Simulation summary

Compound  Space group  System  Functional  Remark  Result
zinc blende gallium arsenide  -  arsenic–boron defect pair (AsGa–BGa), charge +1, spin 1/2, about Cs symmetry, nucleus: As with 1 As at 2.49 Å and 3 Ga at 2.49 Å, 4.15 Å from the atom with the most spin, mean of 2 alike  PBEsol on HSE06 geometries  -  eQV_zz/h at the ⁷⁵As nucleus 126 MHz; Voronoi atomic spin population ρ 0.074 electrons
wurtzite gallium nitride  P63mc, #186  arsenic–hydrogen defect pair (As_N–H_i), charge 0, spin 1/2, about Cs symmetry, nucleus: As with 4 Ga at 2.27 to 2.30 Å, part of the defect, 3.21 Å from the atom with the most spin  HSE06  this charge is never the stable one; the sign means little, as η is near 1  eQV_zz/h at the ⁷⁵As nucleus 14.6 MHz; quadrupole asymmetry parameter 0.94